Calculated properties

Crystal & System & Method & Remark & Result \\
\hline
CoSi₂ & open [112̄] step on the (111) surface, CaF2-type, no reconstruction, vicinal (597) with 13.2 Å wide terraces ending in a complete Si-Co-Si trilayer, step one trilayer high, 2nd-lowest-energy edge (PBEsol, mid-range μ), stoichiometric, minimum edge CN = 5 on Si & PBEsol & - & E_step(unrelaxed) − E_step(relaxed) per step period 140 meV; excess broken bonds over the flat terrace per repeat unit of the step edge (bond length ≤ 2.76 Å) 4; step-edge repeat length 6.51 Å; step height h 3.07 Å \\
substrate-free (0001) slab of 4 cation planes cut from hexagonal La₂O₃ (space group P-3m1) & Miller indices referred to a 3.9 × 3.9 × 6.1 Å cell, under -2% biaxial strain, clean surfaces & HSE06 on r2SCAN+rVV10 geometries & this method missed its lab check; the k-mesh can miss a band edge & bulk-referenced ionization potential (average of the two surfaces) 6.60 eV \\
a-In–Ga–Zn–O with cation ratio In:Ga:Zn = 10:1:1 & O atom (neighbours Zn at 1.96 Å (which has 4 O), In at 2.15 Å (5 O), In at 2.27 Å (6 O), In at 2.33 Å (6 O); 2.14 Å from the defect) at an O vacancy (charge +2; the missing O was bonded to 2 In and 2 Zn; nearest metals Zn at 2.2 Å, In at 2.3 Å, In at 2.5 Å, Zn at 2.5 Å and In at 3.4 Å) & r2SCAN with a full core hole & such values missed their lab check; a learned potential made the glass & shift in the O K-edge absorption threshold with respect to the same atom without the defect -0.20 eV; O K-edge XAS centroid shift vs. the same atom in the defect-free structure -0.47 eV \\
hydroxylated α-Al₂O₃(11̄02) surface bearing 4.1 terminal OH and 4.1 bridging OH per nm² & reaction O-H* + TiCl4 → O-TiCl3* + HCl (first ligand exchange), 1.22 nm² surface cell & rev-vdW-DF2//r2SCAN+rVV10 & not checked against measurements & E_ads before reaction (negative = bound) -1.41 eV \\
ScF₃(100) (6-fold coordinated site) & reaction Sc* + 3 F* + 3 HBr(g) → Sc vacancy + ScBr3(g) + 3 HF(g) at a top Sc atom (originally bonded to 6 F), surface unit cell of 1.62 nm² & r2SCAN+rVV10 & this method missed its lab check on which materials etch; includes a rearrangement of the surface; the vacancy's form may be peculiar to r2SCAN+rVV10 & overall reaction energy per removed atom 4.86 eV \\
AlCl3 on Al/Sc-terminated Al3Sc(111) with 4.3 preadsorbed N(CH3)2 per nm² & periodic surface cell of 1.16 square nanometres & rev-vdW-DF2 & this method missed its lab check on clean surfaces; the layer rearranges into a higher form than its reference, and a lower one may exist; it binds differently on the clean surface & ΔE_ads relative to the clean surface (positive = weaker adsorption) 0.52 eV \\
reaction of aqueous HF₂⁻ with Si(SiH₃)₃-Br (a cluster model of Si after halogen etching) that breaks the Si-Br bond & without additional explicit water molecules, etchant 1 mol L⁻¹, associative route & ωB97M-V/SMD//B3LYP-D4 & this method missed its lab check; no saddle was found, so a constrained structure stands in for it; with so few waters the separated reactants lie too high, so the etchant seems too reactive & ΔG_TS1 referenced to the separate reactants (Si–F bond making and H transfer, T = 25 °C) 20.9 kJ mol⁻¹; Gibbs free energy change ΔG on going from the separated reactants to the second TS (Si–Br scission) at 25 °C -32.6 kJ mol⁻¹ \\
rearranged form of α-cristobalite SiO2(101) with NH2, after replacing 0.6 NH2 per nm² by F & reaction NH2(surface) + 1/2 F2(g) → F(surface) + 1/2 N2(g) + H2(g), 1.63 nm² cell & r2SCAN+rVV10 & not checked against measurements; the surface is metastable, as it has a lower form & mean reaction energy between zero coverage and this coverage -2.64 eV \\